Computed values

According to rev-vdW-DF2, WMo2VTe8 (Pmm2) has a formation energy of -0.20 eV/atom.
At the SevenNet-l3i5 (machine-learned potential) level, LiBiO3 (R-3) shows a formation energy of -1.19 eV/atom.